Simulation summary

[transition-state theory on optB88-vdW//r2SCAN+rVV10] clean Cu(111), reaction Hf(NMe2)4 → Hf(NMe2)3* + NMe2* (Hf(NMe2)4 = tetrakis(dimethylamido)hafnium) at a full inhibitor layer of octylphosphonic acid (bound by OctPO3H2 → PC8H18O3* + ½ H2; 5.4 per nm²), less one molecule per cell,, 1.48 nm² periodic slab, gas held at 10 Pa (remark: not checked against measurements; a surface atom is drawn up, over an unknown barrier; from a constrained structure, not a true saddle; its electronic state is in doubt; the inhibitors move aside, over an unknown barrier; the reference layer relaxed to a lower form; with estimated vibrations): log10 of the forward rate constant from the adsorbed state (s⁻¹) at 250 °C = -35.2
[transition-state theory on optB88-vdW//r2SCAN+rVV10] clean W(110), reaction AlMe2(OiPr) → AlC4H10O* + CH3* (AlMe2(OiPr) = isopropoxodimethylaluminium) at a full inhibitor layer of aniline (bound by aniline → C6H6N* + ½ H2; 2.7 per nm²), 1.48 nm² periodic slab, gas held at 10 Pa (remark: not checked against measurements; an unconfirmed saddle; the inhibitors move aside, over an unknown barrier; the top may be a constrained point on the way into the layer; with estimated vibrations): log10 of the forward rate constant from the adsorbed state (s⁻¹) at 250 °C = 0.0
[transition-state theory on optB88-vdW//r2SCAN+rVV10] non-crystalline InGaZnO4 with 6.9 surface OH groups per square nanometer, reaction O-H* + HfCp(NMe2)3 → O-Hf(C5H5)(NMe2)2* + HNMe2 (HfCp(NMe2)3 = (cyclopentadienyl)tris(dimethylamido)hafnium), 1.16 nm² periodic slab, gas held at 10 Pa (remark: r2SCAN+rVV10 missed its lab check on sticking probabilities; a lower path may exist; one patch of a glass that a learned potential made; the slab has a lower form; with estimated vibrations): log10 of the forward rate constant from the adsorbed state (s⁻¹) at 250 °C = 3.6
[transition-state theory on rev-vdW-DF2//r2SCAN+rVV10] native cobalt oxide, modelled as wurtzite CoO(0001) with 5.7 bridging OH/nm², reaction Mo(PhEt)2 → C16H19Mo* + H* (by C-H scission; Mo(PhEt)2 = bis(ethylbenzene)molybdenum), 1.40 nm² periodic slab, gas held at 10 Pa (remark: this method missed its lab check on sticking probabilities; a lower path may exist; a spin crossing wasn't calculated; a structure isn't fully relaxed; this method nearly closes the oxide's gap; with estimated vibrations): log10 of the forward rate constant from the adsorbed state (s⁻¹) at 250 °C = -1.2
[transition-state theory on HSE06-D3(BJ)//r2SCAN+rVV10] non-crystalline Al2O3 with 7.2 surface OH groups per square nanometer, reaction O-[C4H12NSi]* + MoCl5 → O-MoCl4* + [C4H12NSi]Cl at a full inhibitor layer of bis(dimethylamino)dimethylsilane (bound by SiMe2(NMe2)2 + H* → SiC4H12N* + C2H7N; 1.8 per nm²), 1.11 nm² periodic slab, gas held at 10 Pa (remark: not checked against measurements; an unconfirmed saddle; one patch of a glass that a learned potential made; other bonds change too; the slab has a lower form; with estimated vibrations): log10 of the forward rate constant from the adsorbed state (s⁻¹) at 400 °C = 5.3
[transition-state theory on HSE06-D3(BJ)//r2SCAN+rVV10] a-Si3N4 surface bearing 4.3 NH2 groups and 4.3 NH groups per nm², reaction [C2H3O2]* + MoCp2H2 → H* + [C2H3O2]MoH(C5H5)2 (MoCp2H2 = bis(cyclopentadienyl)dihydridomolybdenum) at a full inhibitor layer of acetic acid (bound by AcOH + NH2* → C2H3O2* + NH3; 4.3 per nm²), 1.16 nm² periodic slab, gas held at 10 Pa (remark: not checked against measurements; its edge-sharing tetrahedra may be unusually reactive; one patch of a glass that a learned potential made; the slab has a lower form; with estimated vibrations): log10 of the forward rate constant from the adsorbed state (s⁻¹) at 250 °C = -19.7
[transition-state theory on optB88-vdW//r2SCAN+rVV10] TiN (100), bare, reaction Ru(EtCp)(NC4H4) → Ru(EtCp)* + NC4H4* (Ru(EtCp)(NC4H4) = (ethylcyclopentadienyl)(pyrrolyl)ruthenium) at a full inhibitor layer of acetic acid (bound by AcOH → C2H3O2* + ½ H2; 5.6 per nm²), 1.78 nm² periodic slab, gas held at 10 Pa (remark: not checked against measurements; a surface atom is drawn up, over an unknown barrier; from a constrained structure, not a true saddle; its electronic state is in doubt; the inhibitors move aside, over an unknown barrier; with estimated vibrations): log10 of the forward rate constant from the adsorbed state (s⁻¹) at 250 °C = -43.0
[transition-state theory on optB88-vdW//r2SCAN+rVV10] bare Ru(0001), reaction HfCp2Me2 → C12H15Hf* + H* (by C-H scission; HfCp2Me2 = bis(cyclopentadienyl)dimethylhafnium) at a full inhibitor layer of acetic acid (bound by AcOH → C2H3O2* + ½ H2; 7.6 per nm²), 1.57 nm² cell, gas at 10 Pa (remark: not checked against measurements; a surface atom is drawn up, over an unknown barrier; from a constrained structure, not a true saddle; the inhibitors move aside, over an unknown barrier; with estimated vibrations): log10 of the forward rate constant from the adsorbed state (s⁻¹) at 250 °C = -42.6
[transition-state theory on optB88-vdW//r2SCAN+rVV10] native copper oxide modeled as Cu2O(100) with 5.6 bridging OH nm⁻², reaction O-[C6H11]* + Ru(EtCp)2 → O-Ru(EtCp)* + [C6H11]EtCp (Ru(EtCp)2 = bis(ethylcyclopentadienyl)ruthenium) at a full inhibitor layer of 3-hexyne (bound by hexyne + H* → C6H11*; 2.8 per nm²), less one molecule per cell,, 1.43 nm² periodic slab, gas held at 10 Pa (remark: not checked against measurements; from a constrained structure, not a true saddle; with estimated vibrations): log10 of the forward rate constant from the adsorbed state (s⁻¹) at 250 °C = -23.7
[transition-state theory on HSE06-D3(BJ)//r2SCAN+rVV10] non-crystalline SiO2 with 4.1 surface OH groups per square nanometer, reaction O-H* + RuCpEt(CO)2 → O-Ru(C5H5)(CO)2* + C2H6 (RuCpEt(CO)2 = dicarbonyl(cyclopentadienyl)(ethyl)ruthenium) at a full inhibitor layer of acetic acid (bound by AcOH + OH* → C2H3O2* + H2O; 3.4 per nm²), less one molecule per cell,, 1.45 nm² periodic slab, gas held at 10 Pa (remark: not checked against measurements; one patch of a glass that a learned potential made; the slab has a lower form; with estimated vibrations): log10 of the forward rate constant from the adsorbed state (s⁻¹) at 250 °C = -2.1
[transition-state theory on optB88-vdW//r2SCAN+rVV10] clean Rh(111), reaction Hf(NMe2)4 → Hf(NMe2)3* + NMe2* (Hf(NMe2)4 = tetrakis(dimethylamido)hafnium) at a full inhibitor layer of (dimethylamino)trimethylsilane (bound by SiMe3(NMe2) → SiC5H14N* + ½ H2; 2.0 per nm²), 0.99 nm² periodic slab, gas held at 10 Pa (remark: not checked against measurements; a surface atom is drawn up, over an unknown barrier; from a constrained structure, not a true saddle; its electronic state is in doubt; r2SCAN+rVV10's magnetism here may be an artefact; with estimated vibrations): log10 of the forward rate constant from the adsorbed state (s⁻¹) at 250 °C = -28.9
[transition-state theory on optB88-vdW//r2SCAN+rVV10] bare Pt(111), reaction Ru(tmm)(CO)3 → Ru(tmm)(CO)2* + CO* (Ru(tmm)(CO)3 = tricarbonyl(trimethylenemethane)ruthenium) at a full inhibitor layer of acetic acid (bound by AcOH → C2H3O2* + ½ H2; 7.2 per nm²), 1.67 nm² cell, gas at 10 Pa (remark: not checked against measurements; from a constrained structure, not a true saddle; the inhibitors move aside, over an unknown barrier; with estimated vibrations): log10 of the forward rate constant from the adsorbed state (s⁻¹) at 250 °C = -23.1
[transition-state theory on optB88-vdW//r2SCAN+rVV10] native-oxide model for ruthenium consisting of a disordered RuO2 layer on Ru(0001) with 3.8 OH per square nanometre, reaction hexyne → C6H9* + H* (by C-H scission; hexyne = 3-hexyne), 1.57 nm² periodic slab, gas held at 10 Pa (remark: r2SCAN+rVV10 missed its lab check on sticking probabilities; its electronic state is in doubt; one patch of a glass that a learned potential made; with estimated vibrations): log10 of the forward rate constant from the adsorbed state (s⁻¹) at 250 °C = 2.3
[transition-state theory on optB88-vdW//r2SCAN+rVV10] TiC (100), bare, reaction Ru(tmm)(CO)3 → Ru(tmm)(CO)2* + CO* (Ru(tmm)(CO)3 = tricarbonyl(trimethylenemethane)ruthenium), 1.21 nm² periodic slab, gas held at 10 Pa (remark: r2SCAN+rVV10 missed its lab check on sticking probabilities; a lower, reacted state exists): log10 of the forward rate constant from the adsorbed state (s⁻¹) at 250 °C = 5.4
[transition-state theory on HSE06-D3(BJ)//r2SCAN+rVV10] amorphous MoO3 with 4.1 OH per nm² (a model of molybdenum's native oxide), reaction Ru(tmm)(CO)3 → Ru(tmm)(CO)2* + CO (Ru(tmm)(CO)3 = tricarbonyl(trimethylenemethane)ruthenium) at a full inhibitor layer of (dimethylamino)trimethylsilane (bound by SiMe3(NMe2) + H* → SiC3H9* + C2H7N; 2.7 per nm²), less one molecule per cell,, 1.46 nm² cell, gas at 10 Pa (remark: not checked against measurements; a structure isn't fully relaxed; from a constrained structure, not a true saddle; one patch of a glass that a learned potential made; with estimated vibrations): log10 of the forward rate constant from the adsorbed state (s⁻¹) at 250 °C = -6.0
[transition-state theory on r2SCAN+rVV10] clean Co(0001), reaction [C4H7O]* + Ru(EtCp)2 → EtCp* + [C4H7O]Ru(EtCp)* (Ru(EtCp)2 = bis(ethylcyclopentadienyl)ruthenium) at a full inhibitor layer of butanal (bound by butanal → C4H7O* + ½ H2; 6.1 per nm²), less one molecule per cell,, 1.47 nm² periodic slab, gas held at 10 Pa (remark: not checked against measurements; a structure isn't fully relaxed; from a constrained structure, not a true saddle; the reference layer relaxed to a lower form; with estimated vibrations): log10 of the forward rate constant from the adsorbed state (s⁻¹) at 250 °C = -46.3
[transition-state theory on ωB97M-V//r2SCAN+rVV10] (110)-oriented silicon terminated with one hydrogen per topmost surface atom, reaction RuCp2 → Ru(C5H5)* + C5H5* (opening one of the surface's Si-Si bonds; RuCp2 = bis(cyclopentadienyl)ruthenium), 1.25 nm² periodic slab, gas held at 10 Pa (remark: r2SCAN+rVV10 missed its lab check on sticking probabilities; from a constrained structure, not a true saddle; with estimated vibrations): log10 of the forward rate constant from the adsorbed state (s⁻¹) at 250 °C = -22.2
[transition-state theory on rev-vdW-DF2//r2SCAN+rVV10] HfO2(-111) (monoclinic, hydroxylated, terminal OH 2.3/nm², bridging OH 2.3/nm²), reaction O-H* + Ru(tmm)(CO)3 → O-Ru(CO)3(tmm·H)* (Ru(tmm)(CO)3 = tricarbonyl(trimethylenemethane)ruthenium), 1.31 nm² periodic slab, gas held at 10 Pa (remark: this method missed its lab check on sticking probabilities; a lower path may exist; the adsorbed and transition states count from slightly different forms of the surface; the reference surface relaxed to a lower form; the surface rearranged as it relaxed; with estimated vibrations): log10 of the forward rate constant from the adsorbed state (s⁻¹) at 250 °C = -0.1
[transition-state theory on HSE06-D3(BJ)//r2SCAN+rVV10] a-Ta2O5 (4.7 OH/nm²) bearing O-MoOCl3* from O-H* + MoOCl4 → O-MoOCl3* + HCl, reaction MoOCl3* + H2 → MoHCl3(OH)*, 1.27 nm² periodic slab, gas held at 10 Pa (remark: not checked against measurements; one patch of a glass that a learned potential made; the precursor's own reaction is doubtful; the slab has a lower form; with estimated vibrations): log10 of the forward rate constant from the adsorbed state (s⁻¹) at 250 °C = -9.1
[transition-state theory on rev-vdW-DF2//r2SCAN+rVV10] 4H-SiC(0001), with one H on each top Si atom, reaction Si-H* + Ru(tmm)(CO)3 → Si-Ru(CO)3(tmm·H)* (Ru(tmm)(CO)3 = tricarbonyl(trimethylenemethane)ruthenium), 0.98 nm² cell, gas at 10 Pa (remark: this method missed its lab check on sticking probabilities; on the hexagonally stacked one of this polytype's two terraces; with estimated vibrations): log10 of the forward rate constant from the adsorbed state (s⁻¹) at 250 °C = -7.1
[transition-state theory on optB88-vdW//r2SCAN+rVV10] (0001)-oriented hexagonal La2O3 with a hydroxyl-terminated surface carrying 10.0 OH sites per nm², reaction O-H* + Hf(NMe2)4 → O-Hf(NMe2)3* + HNMe2 (Hf(NMe2)4 = tetrakis(dimethylamido)hafnium) at a full inhibitor layer of butanethiol (bound by BuSH + OH* → C4H9S* + H2O; 5.8 per nm²), 1.20 nm² periodic slab, gas held at 10 Pa (remark: not checked against measurements; from a constrained structure, not a true saddle; the slab has a lower form; the surface has many forms, and lower ones may exist; with estimated vibrations): log10 of the forward rate constant from the adsorbed state (s⁻¹) at 250 °C = -105.1